Relaxed structures from a DFT study of these cases:
- a Si dangling bond (backed by three Si, a centre of the Pb family) with added Cl near the interface of SiO2 on Si(110)
- a Si dangling bond (backed by three Si, a centre of the Pb family) near the interface of SiO2 on Si(110)

They can include metastable forms and reference structures, such as a clean host or a free molecule. Learned potentials proposed many of the starting structures, and made any amorphous part.

A periodic cell (ClH5O73Si152), relaxed in r2SCAN:
231
Lattice="10.8886 0 0 0 11.5491 0 -0.1241 0.8352 31.0585" pbc="T T T"
Si 1.514 4.076 0.538
Si 1.447 0.344 0.689
Si 8.001 2.185 0.69
Si 2.868 6.007 0.683
Si 8.005 6.124 0.667
Si 1.402 7.847 0.664
Si 6.682 0.274 0.834
Si 2.909 2.192 0.781
Si 6.688 8.031 0.826
Si 8.056 9.945 0.78
Si 6.736 4.157 0.854
Si 2.581 9.868 0.855
Si 10.86 0.31 2.546
Si 9.521 2.234 2.501
Si 0.054 4.124 2.46
Si 9.534 6.036 2.483
Si -0.007 7.952 2.571
Si 9.524 9.899 2.61
Si 5.324 0.256 2.72
Si 4.062 6.044 2.704
Si 5.364 8.004 2.738
Si 3.97 9.886 2.747
Si 4.059 2.227 2.793
Si 5.419 4.136 2.769
Si 1.291 0.288 4.528
Si 6.799 0.27 4.546
Si 8.162 2.206 4.473
Si 1.301 4.135 4.492
Si 8.177 6.046 4.468
Si 1.298 7.966 4.547
Si 8.167 9.899 4.546
Si 2.642 2.211 4.624
Si 6.82 4.132 4.61
Si 2.661 6.051 4.574
Si 6.811 7.974 4.575
Si 2.624 9.902 4.631
Si 9.487 2.2 6.431
Si 10.841 4.129 6.429
Si 9.487 6.054 6.435
Si 5.423 0.278 6.469
Si 10.845 0.28 6.467
Si 4.055 2.203 6.5
Si 5.422 4.127 6.5
Si 4.056 6.05 6.474
Si 5.423 7.973 6.485
Si 10.846 7.971 6.478
Si 4.055 9.901 6.498
Si 9.496 9.901 6.483
Si 1.336 0.275 8.387
Si 6.77 0.275 8.398
Si 2.694 2.201 8.412
Si 8.129 2.201 8.364
Si 1.33 4.125 8.356
Si 6.771 4.125 8.418
Si 2.696 6.049 8.392
Si 8.126 6.052 8.366
Si 1.337 7.974 8.395
Si 6.767 7.976 8.417
Si 2.699 9.899 8.423
Si 8.129 9.899 8.399
Si 4.049 2.198 10.333
Si 9.498 2.196 10.282
Si -0.034 4.127 10.28
Si 5.41 4.124 10.336
Si 4.053 6.05 10.317
Si 9.496 6.053 10.283
Si -0.023 7.973 10.322
Si 5.414 7.975 10.348
Si 9.503 9.894 10.311
Si -0.029 11.82 10.31
Si 5.41 11.822 10.322
Si 4.051 9.896 10.353
Si 2.674 2.196 12.241
Si 8.136 2.192 12.205
Si 1.325 4.13 12.207
Si 6.782 4.124 12.246
Si 2.692 6.052 12.232
Si 8.14 6.053 12.21
Si 8.153 9.894 12.236
Si 1.324 11.813 12.244
Si 6.783 11.809 12.233
Si 1.329 7.975 12.263
Si 6.78 7.982 12.274
Si 2.692 9.898 12.281
Si 4.064 2.178 14.134
Si 9.514 2.188 14.106
Si -0.032 4.119 14.127
Si 4.079 6.065 14.133
Si 9.495 6.056 14.129
Si 5.414 11.817 14.149
Si 5.406 4.109 14.159
Si -0.025 7.972 14.199
Si 5.411 7.992 14.208
Si 4.032 9.9 14.23
Si 9.495 9.888 14.172
Si -0.027 11.812 14.175
Si 8.2 2.193 16.034
Si 1.456 4.1 15.952
Si 8.062 6.049 15.991
Si 2.713 6.06 16.027
Si 2.768 2.158 16.077
Si 6.776 4.09 16.067
Si 8.077 9.901 16.054
Si 1.321 11.842 16.118
Si 6.777 11.847 16.061
Si 1.3 7.961 16.163
Si 6.7 7.987 16.189
Si 2.669 9.893 16.187
Si 0.156 4.184 17.839
Si 9.492 5.935 17.807
Si 9.624 2.318 17.933
Si 4.116 2.175 18.024
Si 5.448 4.107 18.025
Si 4.025 5.984 17.965
Si 10.684 7.949 18.014
Si 9.421 9.947 17.955
Si 5.456 11.791 18.009
Si -0.052 11.811 18.054
Si 5.287 7.933 18.158
Si 3.989 9.969 18.175
O 8.584 2.757 19.141
O 8.589 5.511 19.131
H 3.209 2.179 19.211
O 0.981 4.332 19.274
O 3.066 5.962 19.301
O 8.531 10.062 19.344
O 6.439 11.702 19.331
O 6.367 4.133 19.404
O 0.85 11.595 19.418
O 6.111 7.654 19.58
O 3.126 10.283 19.558
Si 7.953 4.138 19.718
Si 1.888 5.318 20.19
Si 7.44 10.83 20.25
Si 0.276 7.905 20.305
Si 1.761 10.649 20.372
O 1.02 6.539 20.8
O 1.06 9.248 20.767
H 9.838 7.934 20.948
Si 6.109 8.172 21.107
O 6.663 9.692 21.098
O 8.297 4.124 21.271
O 8.119 11.864 21.289
O 2.506 4.458 21.394
O 4.612 8.216 21.74
O 1.95 11.447 21.754
O 6.967 7.194 22.096
O 4.964 3.961 22.31
O 3.121 2.072 22.391
Si 3.369 3.669 22.478
O 6.634 2.007 22.746
Si 8.731 4.594 22.734
Si 7.722 0.822 22.774
O 9.181 6.158 22.808
Si 2.098 0.958 22.965
O 9.973 3.714 23.249
Si 6.086 3.396 23.349
Si 8.086 7.261 23.288
Si 4.416 8.326 23.346
O 0.729 1.687 23.437
O 8.392 8.857 23.463
O 9.051 1.263 23.551
O 7.364 4.363 23.598
O 7.02 11.167 23.556
O 3.163 9.251 23.728
O 4.094 6.837 23.924
Si 10.224 2.281 23.967
O 2.935 4.095 23.986
O 5.783 8.937 23.987
Si 7.193 9.713 24.188
O 2.689 11.742 24.27
H 0.357 9.195 24.682
O 0.785 10.053 24.679
O 5.315 3.229 24.776
O 7.824 6.829 24.849
Si 2.39 10.225 24.77
Si 3.876 3.795 25.278
Si 3.641 6.679 25.477
O 10.129 2.514 25.575
O 2.051 6.981 25.657
O 7.516 9.925 25.757
O 10.32 7.127 25.865
O 4.026 5.216 26.046
O 9.084 4.869 26.136
Si 8.834 6.468 26.07
O 3.156 2.709 26.209
O 4.486 7.816 26.239
H 6.482 12.222 26.224
O 2.923 9.944 26.283
Si 9.487 3.423 26.75
Si 0.821 7.03 26.704
Si 6.711 10.894 26.795
Si 4.11 9.158 27.058
O 5.321 10.187 27.162
O 8.193 7.074 27.425
O 8.166 2.785 27.453
O 1.491 1.275 27.657
Si 2.714 2.321 27.701
O 0.89 5.754 27.665
O 0.958 8.302 27.674
O 10.534 3.552 27.983
O 7.512 11.016 28.188
O 9.916 12.074 28.352
O 3.967 1.663 28.474
O 2.224 3.65 28.497
O 3.843 8.576 28.55
O 9.643 9.462 28.491
Si 0.825 4.456 28.601
Si 7.578 3.401 28.837
O 7.801 4.984 28.823
Si 7.538 6.559 28.806
O 5.948 6.902 28.836
Si 0.586 12.119 28.786
O 5.981 3.193 28.9
Si 0.307 9.17 28.85
O 1.078 10.586 28.932
Si 8.942 10.877 28.866
Si 4.919 2.235 29.644
Si 4.806 7.785 29.588
O 8.319 7.137 30.117
O 0.691 1.316 30.223
O 8.356 2.838 30.156
O 0.565 4.852 30.15
O 0.431 8.485 30.313
Cl 3.687 10.905 30.287
O 5.809 1.131 30.416
O 3.812 6.86 30.475
O 5.623 8.811 30.533
O 8.844 10.934 30.477
O 3.994 3.017 30.713
H 5.665 5.018 30.774

A periodic cell (ClH5O73Si152), relaxed in r2SCAN:
231
Lattice="10.8886 0 0 0 11.5491 0 -0.1241 0.8352 31.0585" pbc="T T T"
O 7.205 8.964 0.013
Si 6.263 7.724 0.535
Si 1.475 0.333 0.618
Si 1.457 4.03 0.557
Si 8.152 10.146 0.611
Si 8.003 2.198 0.694
Si 2.816 5.935 0.684
Si 7.915 6.077 0.659
Si 1.403 7.818 0.651
Si 2.904 2.19 0.79
Si 2.583 9.841 0.844
Si 6.663 0.337 0.864
Si 6.71 4.109 0.86
Si 10.862 0.271 2.487
Si 9.514 2.199 2.495
Si -0.007 4.117 2.456
Si 9.461 6.035 2.467
Si 10.863 7.918 2.545
Si 9.508 9.859 2.53
Si 5.278 7.967 2.642
Si 5.299 0.231 2.733
Si 4 5.997 2.708
Si 4.039 2.201 2.803
Si 5.389 4.111 2.77
Si 3.922 9.873 2.761
Si 6.783 0.245 4.542
Si 1.257 0.265 4.503
Si 8.142 2.179 4.461
Si 1.253 4.117 4.484
Si 8.137 6.036 4.458
Si 1.264 7.942 4.536
Si 6.762 7.96 4.482
Si 8.147 9.872 4.48
Si 2.6 2.192 4.614
Si 6.8 4.109 4.601
Si 2.618 6.022 4.581
Si 2.587 9.882 4.641
Si 10.812 0.257 6.444
Si 9.459 2.179 6.424
Si 10.806 4.112 6.424
Si 9.454 6.04 6.424
Si 5.401 7.96 6.432
Si 9.461 9.876 6.441
Si 5.399 0.258 6.461
Si 4.026 2.183 6.487
Si 5.398 4.105 6.49
Si 4.035 6.032 6.463
Si 10.817 7.952 6.468
Si 4.029 9.882 6.496
Si 1.307 4.112 8.345
Si 1.31 0.255 8.369
Si 6.745 0.258 8.39
Si 2.669 2.183 8.4
Si 8.105 2.184 8.359
Si 6.747 4.108 8.41
Si 2.678 6.035 8.384
Si 8.099 6.038 8.356
Si 1.315 7.957 8.384
Si 6.741 7.961 8.381
Si 2.677 9.882 8.42
Si 8.106 9.882 8.371
Si 4.028 2.183 10.324
Si 9.481 2.183 10.275
Si 5.39 4.11 10.33
Si 10.838 4.115 10.273
Si 4.035 6.038 10.31
Si 9.476 6.041 10.271
Si -0.041 7.959 10.313
Si 5.397 7.963 10.328
Si 4.032 9.883 10.349
Si 9.483 9.88 10.289
Si 5.392 11.808 10.317
Si 10.842 11.806 10.3
Si 2.66 2.184 12.236
Si 8.124 2.182 12.201
Si 1.312 4.121 12.201
Si 6.767 4.112 12.24
Si 2.681 6.042 12.229
Si 8.125 6.042 12.2
Si 8.139 9.884 12.222
Si 1.309 11.802 12.239
Si 6.769 11.799 12.225
Si 1.316 7.964 12.255
Si 6.765 7.973 12.261
Si 2.679 9.887 12.28
Si 4.055 2.17 14.13
Si 9.506 2.181 14.103
Si -0.041 4.113 14.124
Si 4.073 6.058 14.132
Si 9.485 6.05 14.116
Si 5.406 11.809 14.146
Si 5.398 4.1 14.16
Si -0.034 7.965 14.194
Si 5.405 7.986 14.209
Si 4.023 9.893 14.23
Si 9.485 9.88 14.16
Si -0.035 11.804 14.177
Si 8.198 2.187 16.036
Si 1.451 4.097 15.951
Si 8.061 6.047 15.981
Si 2.712 6.056 16.029
Si 2.761 2.153 16.076
Si 6.775 4.086 16.068
Si 8.078 9.895 16.051
Si 1.311 11.837 16.128
Si 6.774 11.841 16.056
Si 1.297 7.957 16.159
Si 6.696 7.983 16.199
Si 2.664 9.889 16.19
Si 0.157 4.182 17.843
Si 9.496 5.939 17.793
Si 9.624 2.316 17.937
Si 4.115 2.175 18.021
Si 5.452 4.106 18.032
Si 4.026 5.981 17.97
Si 10.692 7.948 18.017
Si 9.423 9.943 17.955
Si 5.453 11.789 18.004
Si -0.051 11.809 18.079
Si 5.279 7.934 18.181
Si 3.983 9.971 18.182
O 8.581 2.766 19.139
O 8.569 5.528 19.101
H 3.208 2.175 19.209
O 0.98 4.329 19.279
O 3.07 5.95 19.309
O 8.511 10.037 19.332
O 6.439 11.704 19.323
O 6.367 4.134 19.414
O 0.848 11.599 19.448
O 6.069 7.659 19.624
O 3.13 10.297 19.57
Si 7.958 4.153 19.71
Si 1.892 5.309 20.199
Si 7.439 10.829 20.24
Si 0.29 7.905 20.311
Si 1.771 10.655 20.399
O 1.028 6.534 20.807
O 1.074 9.247 20.781
H 9.85 7.936 20.949
Si 6.097 8.195 21.146
O 6.658 9.711 21.109
O 8.349 4.169 21.252
O 8.14 11.862 21.263
O 2.511 4.444 21.401
O 4.615 8.259 21.815
O 1.973 11.441 21.79
O 6.969 7.228 22.134
O 4.991 3.973 22.285
O 3.162 2.068 22.41
Si 3.399 3.669 22.479
Si 7.76 0.842 22.744
O 6.683 2.037 22.703
Si 8.776 4.632 22.719
O 9.202 6.202 22.819
Si 2.14 0.957 22.999
O 10.017 3.746 23.231
Si 6.132 3.422 23.313
Si 8.101 7.293 23.314
Si 4.443 8.364 23.424
O 9.103 1.285 23.492
O 0.777 1.706 23.463
O 8.406 8.889 23.496
O 7.403 4.395 23.569
O 7.057 11.206 23.556
O 3.181 9.265 23.834
Si 10.257 2.307 23.947
O 2.992 4.109 23.991
O 4.145 6.871 24.002
O 5.804 8.993 24.058
Si 7.223 9.765 24.222
O 2.743 11.764 24.316
O 5.387 3.261 24.751
O 7.84 6.853 24.873
H 0.43 9.249 24.864
O 0.864 10.105 24.887
Si 2.473 10.267 24.895
Si 3.953 3.812 25.27
Si 3.679 6.688 25.547
O 10.117 2.53 25.55
O 2.086 6.979 25.723
O 7.558 10.009 25.786
O 10.347 7.125 25.868
O 9.083 4.881 26.141
O 4.073 5.213 26.072
Si 8.855 6.482 26.086
O 3.289 2.695 26.2
H 6.283 12.179 26.237
O 4.514 7.796 26.356
O 3.088 10.005 26.388
Si 9.489 3.429 26.738
Si 0.831 7.052 26.738
Si 6.721 10.923 26.85
Si 4.195 9.131 27.205
O 5.48 10.06 27.381
O 8.172 2.79 27.451
O 8.241 7.102 27.452
O 1.582 1.27 27.557
Si 2.775 2.338 27.67
O 0.873 5.811 27.744
O 0.931 8.366 27.657
O 10.56 3.554 27.944
O 7.595 11.23 28.169
O 10.046 12.144 28.193
O 2.247 3.674 28.428
O 3.957 1.651 28.528
Si 0.837 4.452 28.592
O 9.647 9.579 28.562
O 3.893 8.548 28.697
Si 0.686 12.15 28.707
Si 7.568 3.414 28.824
O 7.797 4.993 28.791
Si 7.584 6.575 28.829
Si 9.028 11.059 28.831
O 5.967 3.216 28.872
O 6.005 6.964 28.908
Si 0.315 9.228 28.858
O 1.149 10.615 28.946
Si 4.911 2.287 29.658
Si 4.828 7.721 29.766
O 0.792 1.375 30.13
O 8.334 2.854 30.152
O 0.552 4.771 30.153
O 8.379 7.09 30.157
O 0.436 8.5 30.296
O 5.787 1.198 30.45
Cl 3.916 10.755 30.443
O 9.038 11.328 30.433
O 3.757 6.704 30.47
O 3.973 3.086 30.705
H 5.656 4.958 30.768

A periodic cell (ClH5O73Si152), relaxed in r2SCAN:
231
Lattice="10.8886 0 0 0 11.5491 0 -0.1241 0.8352 31.0585" pbc="T T T"
O 7.119 10.837 0.103
Si 6.261 0.58 0.6
Si 1.421 4.125 0.576
Si 1.448 7.879 0.605
Si 8.166 9.708 0.611
Si 1.487 0.374 0.673
Si 7.926 2.207 0.67
Si 2.852 6.006 0.678
Si 8.017 6.078 0.674
Si 2.848 2.303 0.823
Si 2.636 9.901 0.837
Si 6.721 4.179 0.861
Si 6.685 7.929 0.859
Si 10.864 0.338 2.515
Si 9.462 2.226 2.48
Si 10.872 4.138 2.481
Si 9.529 6.074 2.487
Si -0.008 7.999 2.507
Si 9.505 9.946 2.548
Si 5.266 0.305 2.686
Si 4.049 6.061 2.698
Si 4.01 2.273 2.825
Si 5.403 4.156 2.775
Si 5.356 8.018 2.755
Si 3.962 9.904 2.761
Si 1.269 0.309 4.521
Si 6.77 0.292 4.501
Si 8.141 2.217 4.468
Si 1.263 4.154 4.497
Si 8.164 6.077 4.466
Si 1.273 7.99 4.511
Si 8.154 9.927 4.501
Si 6.814 4.154 4.606
Si 2.631 6.069 4.555
Si 6.801 7.999 4.583
Si 2.604 9.921 4.631
Si 2.605 2.239 4.65
Si 5.407 0.293 6.443
Si 9.469 2.215 6.426
Si 10.817 4.15 6.436
Si 9.47 6.077 6.435
Si 10.827 0.297 6.461
Si 4.042 2.222 6.504
Si 5.407 4.149 6.492
Si 4.034 6.069 6.458
Si 5.404 7.994 6.486
Si 10.828 7.994 6.454
Si 4.035 9.92 6.498
Si 9.473 9.922 6.454
Si 1.322 0.29 8.382
Si 6.753 0.289 8.379
Si 2.682 2.217 8.415
Si 8.112 2.216 8.358
Si 1.316 4.141 8.357
Si 6.755 4.143 8.412
Si 2.68 6.067 8.383
Si 8.11 6.071 8.365
Si 1.321 7.992 8.378
Si 6.75 7.992 8.416
Si 2.685 9.915 8.422
Si 8.114 9.914 8.38
Si -0.042 0.284 10.305
Si 5.4 0.285 10.312
Si 4.038 2.211 10.334
Si 9.485 2.209 10.277
Si 5.398 4.138 10.333
Si 10.843 4.139 10.282
Si 4.039 6.064 10.312
Si 9.485 6.066 10.28
Si -0.035 7.987 10.311
Si 5.401 7.988 10.349
Si 9.49 9.907 10.297
Si 4.039 9.91 10.352
Si 2.666 2.205 12.243
Si 8.127 2.203 12.202
Si 1.316 4.139 12.21
Si 6.772 4.134 12.243
Si 2.683 6.061 12.231
Si 8.133 6.062 12.21
Si 8.144 9.904 12.227
Si 1.314 11.823 12.241
Si 6.774 11.819 12.225
Si 1.32 7.985 12.254
Si 6.771 7.991 12.275
Si 2.684 9.908 12.281
Si 4.059 2.185 14.135
Si 9.508 2.196 14.103
Si -0.036 4.126 14.135
Si 4.072 6.071 14.136
Si 9.49 6.063 14.127
Si 5.41 11.824 14.148
Si 5.401 4.116 14.16
Si -0.03 7.979 14.194
Si 5.407 7.997 14.212
Si 4.027 9.907 14.229
Si 9.488 9.894 14.164
Si -0.034 11.819 14.173
Si 8.2 2.199 16.034
Si 1.452 4.103 15.967
Si 2.71 6.063 16.035
Si 8.066 6.05 15.995
Si 8.073 9.903 16.049
Si 2.765 2.161 16.081
Si 6.775 4.094 16.068
Si 1.316 11.846 16.117
Si 6.776 11.851 16.061
Si 1.298 7.965 16.159
Si 6.698 7.987 16.195
Si 2.666 9.898 16.186
Si 9.498 5.931 17.813
Si 9.625 2.321 17.936
Si 0.169 4.182 17.87
Si 9.419 9.945 17.948
Si 4.117 2.175 18.027
Si 5.449 4.108 18.029
Si 4.021 5.981 17.977
Si 10.684 7.949 18.009
Si 5.459 11.791 18.014
Si -0.057 11.812 18.053
Si 5.282 7.932 18.165
Si 3.988 9.97 18.174
O 8.573 2.756 19.135
O 8.581 5.514 19.129
H 3.211 2.18 19.215
O 0.997 4.321 19.307
O 3.08 5.943 19.326
O 8.524 10.047 19.334
O 6.442 11.699 19.335
O 6.363 4.135 19.412
O 0.849 11.597 19.415
O 6.098 7.653 19.591
O 3.124 10.283 19.557
Si 7.951 4.138 19.718
Si 1.898 5.317 20.224
Si 7.444 10.82 20.248
Si 0.274 7.907 20.301
Si 1.759 10.649 20.369
O 1.019 6.545 20.801
O 1.055 9.251 20.763
H 9.833 7.934 20.939
Si 6.109 8.171 21.119
O 6.668 9.689 21.104
O 8.315 4.122 21.266
O 8.141 11.842 21.287
O 2.51 4.501 21.465
O 4.619 8.229 21.766
O 1.949 11.442 21.753
O 6.969 7.188 22.101
O 3.118 2.079 22.345
O 4.977 3.96 22.339
Si 3.382 3.666 22.513
O 6.662 2.002 22.713
Si 8.754 4.591 22.728
Si 7.746 0.813 22.768
O 9.195 6.157 22.799
Si 2.115 0.964 22.95
O 9.999 3.714 23.243
Si 6.119 3.379 23.347
Si 8.101 7.259 23.282
Si 4.435 8.324 23.375
O 8.404 8.855 23.442
O 9.074 1.263 23.54
O 0.752 1.684 23.451
O 7.392 4.353 23.597
O 7.042 11.171 23.572
O 3.175 9.237 23.771
O 4.133 6.823 23.932
Si 10.242 2.282 23.967
O 5.8 8.94 24.018
O 2.978 4.008 24.054
Si 7.22 9.71 24.19
O 2.748 11.763 24.244
O 0.83 10.118 24.729
O 5.383 3.174 24.785
O 7.847 6.833 24.846
H 0.378 9.274 24.789
Si 2.439 10.264 24.789
Si 3.962 3.742 25.327
Si 3.658 6.622 25.473
O 10.131 2.518 25.574
O 2.044 6.792 25.602
O 7.587 9.897 25.753
O 10.327 7.157 25.887
O 4.129 5.187 26.046
O 9.1 4.875 26.141
Si 8.845 6.475 26.078
O 3.321 2.675 26.332
O 4.41 7.796 26.271
O 2.999 10.026 26.297
H 6.619 12.179 26.389
Si 0.854 6.995 26.673
Si 9.485 3.422 26.751
Si 6.806 10.805 26.857
Si 4.124 9.161 27.081
O 5.399 10.114 27.172
O 8.174 7.057 27.428
O 8.168 2.768 27.451
O 1.196 8.299 27.556
O 1.511 1.321 27.66
O 0.793 5.798 27.727
Si 2.745 2.355 27.797
O 10.516 3.544 27.996
O 9.866 9.365 28.282
O 7.616 10.79 28.256
O 9.964 11.98 28.387
O 2.199 3.72 28.486
Si 0.78 4.475 28.626
O 3.849 8.623 28.589
O 3.89 1.709 28.732
Si 0.516 9.144 28.738
Si 7.582 3.36 28.846
O 7.724 4.951 28.801
Si 7.501 6.532 28.797
O 5.913 6.888 28.808
Si 9.095 10.678 28.832
Si 0.644 12.102 28.777
O 1.228 10.591 28.891
O 6.007 3.041 28.962
Si 4.775 7.746 29.592
Si 4.871 2.329 29.883
O 8.287 7.104 30.111
O 0.726 1.304 30.21
O 8.389 2.848 30.17
O 0.501 4.849 30.178
O 0.594 8.451 30.199
O 3.748 6.808 30.43
O 9.126 10.501 30.447
Cl 3.924 10.96 30.401
O 5.59 8.706 30.593
O 3.904 3.334 30.734
H 5.67 5.088 30.767

A periodic cell (ClH5O73Si152), relaxed in HSE06:
231
Lattice="10.8886 0 0 0 11.5491 0 -0.1241 0.8352 31.0585" pbc="T T T"
Si 1.517 4.081 0.552
Si 1.446 0.346 0.718
Si 7.993 2.194 0.717
Si 2.869 6.019 0.694
Si 8 6.124 0.685
Si 1.402 7.855 0.696
Si 2.907 2.195 0.806
Si 8.046 9.95 0.802
Si 6.676 0.282 0.861
Si 6.728 4.162 0.881
Si 6.687 8.033 0.853
Si 2.58 9.874 0.897
Si 9.519 2.241 2.521
Si 0.052 4.131 2.473
Si 9.53 6.038 2.499
Si 10.856 0.317 2.568
Si 10.874 7.956 2.591
Si 9.523 9.906 2.625
Si 5.322 0.261 2.747
Si 4.061 6.045 2.718
Si 4.06 2.231 2.814
Si 5.416 4.14 2.794
Si 5.362 8.004 2.761
Si 3.974 9.889 2.778
Si 1.29 0.292 4.543
Si 8.161 2.211 4.488
Si 1.299 4.139 4.503
Si 8.176 6.049 4.481
Si 6.802 0.275 4.564
Si 2.638 2.216 4.638
Si 6.821 4.136 4.629
Si 2.658 6.054 4.583
Si 1.297 7.969 4.561
Si 6.812 7.977 4.591
Si 8.166 9.903 4.559
Si 2.621 9.906 4.651
Si 9.488 2.204 6.441
Si 10.84 4.133 6.437
Si 9.488 6.057 6.443
Si 5.422 0.282 6.48
Si 10.843 0.283 6.477
Si 4.054 2.206 6.509
Si 5.419 4.131 6.511
Si 4.055 6.054 6.481
Si 5.422 7.976 6.495
Si 10.844 7.974 6.488
Si 4.056 9.904 6.511
Si 9.496 9.904 6.492
Si 1.337 0.277 8.391
Si 6.77 0.278 8.403
Si 2.693 2.204 8.415
Si 8.127 2.204 8.368
Si 1.331 4.128 8.359
Si 6.77 4.128 8.422
Si 2.694 6.052 8.395
Si 8.124 6.055 8.369
Si 1.338 7.977 8.399
Si 6.767 7.978 8.422
Si 2.699 9.902 8.43
Si 8.127 9.902 8.403
Si 4.049 2.201 10.332
Si 9.499 2.199 10.281
Si -0.035 4.13 10.278
Si 5.408 4.127 10.335
Si 4.053 6.053 10.317
Si 9.497 6.056 10.281
Si -0.025 7.976 10.32
Si 5.413 7.978 10.349
Si 9.503 9.897 10.309
Si -0.031 11.822 10.308
Si 5.409 11.824 10.323
Si 4.053 9.899 10.354
Si 2.671 2.197 12.232
Si 8.134 2.195 12.198
Si 1.325 4.133 12.201
Si 6.783 4.127 12.238
Si 2.69 6.054 12.227
Si 8.14 6.055 12.203
Si 8.152 9.896 12.231
Si 1.325 11.814 12.237
Si 6.784 11.811 12.228
Si 1.33 7.977 12.255
Si 6.782 7.984 12.271
Si 2.691 9.899 12.276
Si 4.066 2.18 14.117
Si 9.517 2.189 14.092
Si -0.033 4.122 14.117
Si 5.403 4.111 14.144
Si 4.079 6.069 14.124
Si 9.496 6.06 14.116
Si 5.413 11.818 14.139
Si -0.025 7.974 14.187
Si 5.412 7.994 14.201
Si 4.033 9.901 14.22
Si 9.495 9.888 14.162
Si -0.028 11.813 14.161
Si 1.462 4.101 15.935
Si 8.202 2.195 16.016
Si 6.782 4.09 16.039
Si 2.713 6.064 16.016
Si 8.061 6.052 15.971
Si 8.074 9.902 16.04
Si 6.779 11.849 16.045
Si 2.771 2.159 16.056
Si 1.297 7.963 16.149
Si 1.325 11.844 16.096
Si 6.698 7.988 16.181
Si 2.666 9.893 16.17
Si 0.163 4.189 17.821
Si 9.492 5.933 17.783
Si 9.632 2.323 17.907
Si 4.03 5.975 17.949
Si 9.419 9.957 17.937
Si 4.125 2.176 17.995
Si 5.458 4.103 17.992
Si 10.673 7.952 17.991
Si -0.048 11.817 18.026
Si 5.456 11.788 17.99
Si 5.278 7.933 18.149
Si 3.983 9.973 18.156
O 8.6 2.756 19.119
O 8.592 5.503 19.102
H 3.221 2.186 19.182
O 0.983 4.336 19.255
O 3.087 5.925 19.291
O 8.54 10.089 19.328
O 6.429 11.691 19.314
O 6.378 4.122 19.366
O 0.851 11.604 19.388
O 3.123 10.3 19.536
O 6.093 7.66 19.572
Si 7.96 4.132 19.689
Si 1.892 5.313 20.175
Si 7.437 10.835 20.235
Si 0.281 7.908 20.276
Si 1.755 10.658 20.345
O 1.061 9.254 20.723
O 1.037 6.549 20.762
H 9.851 7.929 20.935
Si 6.114 8.172 21.1
O 6.676 9.686 21.077
O 8.293 4.123 21.243
O 8.096 11.872 21.282
O 2.483 4.464 21.398
O 4.626 8.219 21.748
O 1.919 11.446 21.735
O 6.974 7.196 22.085
O 4.932 3.932 22.303
O 3.067 2.071 22.372
Si 3.337 3.659 22.476
Si 8.708 4.583 22.712
Si 7.699 0.809 22.772
O 6.611 1.991 22.757
O 9.168 6.141 22.796
Si 2.056 0.951 22.95
O 9.933 3.693 23.241
Si 6.061 3.384 23.34
Si 8.087 7.251 23.282
O 0.688 1.669 23.435
Si 4.431 8.325 23.351
O 8.403 8.843 23.452
O 7.004 11.142 23.538
O 9.02 1.246 23.562
O 7.333 4.363 23.561
O 3.201 9.275 23.727
O 4.071 6.847 23.928
Si 10.189 2.269 23.97
O 2.919 4.074 23.99
O 5.807 8.903 23.995
Si 7.207 9.697 24.179
O 2.662 11.746 24.253
H 0.394 9.153 24.646
O 0.8 10.019 24.655
O 5.303 3.232 24.773
O 7.838 6.825 24.847
Si 2.398 10.228 24.759
Si 3.866 3.791 25.279
Si 3.624 6.682 25.479
O 10.097 2.517 25.575
O 2.035 6.976 25.672
O 7.549 9.925 25.739
O 10.314 7.119 25.9
O 4.013 5.217 26.034
Si 8.825 6.466 26.084
O 3.163 2.709 26.227
O 9.066 4.868 26.15
O 4.466 7.814 26.246
H 6.554 12.234 26.219
O 2.926 9.953 26.273
Si 0.817 7.032 26.731
Si 9.477 3.427 26.761
Si 6.744 10.894 26.774
Si 4.123 9.176 27.042
O 5.333 10.209 27.089
O 8.172 7.067 27.435
O 8.168 2.792 27.485
O 1.489 1.282 27.689
Si 2.715 2.325 27.718
O 0.895 5.768 27.7
O 0.964 8.305 27.695
O 10.539 3.566 27.977
O 7.524 10.981 28.18
O 9.92 12.062 28.383
O 3.962 1.67 28.5
O 2.223 3.657 28.502
O 3.887 8.628 28.549
O 9.657 9.455 28.526
Si 0.827 4.459 28.614
O 7.78 4.988 28.841
Si 7.527 6.562 28.823
Si 0.589 12.116 28.813
O 5.979 3.188 28.928
Si 7.572 3.407 28.863
O 5.942 6.915 28.86
Si 0.321 9.174 28.874
O 1.09 10.588 28.948
Si 8.943 10.865 28.885
Si 4.81 7.813 29.601
Si 4.912 2.239 29.671
O 8.308 7.129 30.137
O 8.348 2.857 30.186
O 0.573 4.839 30.166
O 0.692 1.3 30.253
O 0.451 8.498 30.337
Cl 3.683 10.906 30.334
O 5.795 1.138 30.45
O 3.793 6.905 30.475
O 8.812 10.928 30.489
O 5.629 8.818 30.56
O 3.985 3.021 30.735
H 5.652 5.025 30.805
